Calculated properties

With transition-state theory on r2SCAN+rVV10 (no better than guessing on published processes), we obtain for the initial uptake of methoxo(methyl)bis(methylcyclopentadienyl)hafnium with no inhibitor on adsorbate-free Cu(111) paired with AlN(0001) bearing one NH2 or NH3 on each surface Al atom in a 3:1 ratio (at 10 Pa precursor) (remark: this method missed its lab check on sticking probabilities; first steps on ideal surfaces, not a film's selectivity; the limits are for a further step that takes 1 s or no time; this approach missed its lab check on selectivity; uptake on AlN is rough; uptake on Cu(111) may be too high) a lower limit of log10 of the uptake rate on Cu(111) over that on AlN (150 °C) of 17.4, a lower limit of log10 of the uptake rate on Cu(111) over that on AlN (250 °C) of 13.7, a lower limit of log10 of the uptake rate on Cu(111) over that on AlN (350 °C) of 11.5, a upper limit of log10 of the uptake rate on Cu(111) over that on AlN (150 °C) of 22.6, a upper limit of log10 of the uptake rate on Cu(111) over that on AlN (250 °C) of 18.7 and a upper limit of log10 of the uptake rate on Cu(111) over that on AlN (350 °C) of 15.7.